[PBEsol+DMFT] manganese(II) fluorosulfate (MnS₂O₆F₂) in P3̄, freestanding sheet, number of layers: 3: largest paramagnetic-state d-shell local moment at long times = 4.862 Bohr magnetons, largest instantaneous d-electron local moment = 4.876 Bohr magnetons
[PBEsol+DMFT] Ba₂Cr₂Cu₂STe₅ in Pm: largest paramagnetic-state d-shell local moment at long times = 3.416 Bohr magnetons, largest instantaneous d-electron local moment = 3.609 Bohr magnetons